Computed values

amorphous Si₃N₄ surface with 4.3 NH₂ nm⁻² and 4.3 NH nm⁻², reaction NH2* + OctPO3H2 → C8H18O3P* + NH3 (OctPO3H2 = octylphosphonic acid), 2.33 nm² cell, gas at 10 Pa; transition-state theory on optB88-vdW//r²SCAN+rVV10 (remark: not checked against measurements; its edge-sharing tetrahedra may be unusually reactive; one patch of a glass that a learned potential made; other bonds change too; the slab has a lower form; with estimated vibrations); Ea for desorption of the gaseous product (Arrhenius, 250 °C) 0.74 eV; log10 k_des (k_des in s⁻¹) for the gaseous product at 250 °C 9.1
methylated amorphous SiO₂ as a model for SiOCH, with 2.8 Si–CH₃ nm⁻² and 1.4 OH nm⁻², reaction OH* + imidazole → N2C3H3* + H2O, 1.45 nm² cell, gas at 10 Pa; transition-state theory on optB88-vdW//r²SCAN+rVV10 (remark: not checked against measurements; one patch of a glass that a learned potential made; the slab may have a lower form); Ea for desorption of the gaseous product (Arrhenius, 250 °C) 0.43 eV; log10 k_des (k_des in s⁻¹) for the gaseous product at 250 °C 10.9
a-HfO₂ (6.7 OH/nm²), reaction [C5H7O2]* + Ru(tmm)(CO)3 → [C5H7O2]Ru(tmm)(CO)2* + CO (Ru(tmm)(CO)3 = tricarbonyl(trimethylenemethane)ruthenium) at a full inhibitor layer of acetylacetone (enol) (bound by Hacac + OH* → C5H7O2* + H2O; 3.3 per nm²), less one molecule per cell,, 1.19 nm² cell, gas at 10 Pa; transition-state theory on HSE06-D3(BJ)//r²SCAN+rVV10 (remark: not checked against measurements; one patch of a glass that a learned potential made; with estimated vibrations); Ea for desorption of the gaseous product (Arrhenius, 250 °C) 0.13 eV; log10 k_des (k_des in s⁻¹) for the gaseous product at 250 °C 12.6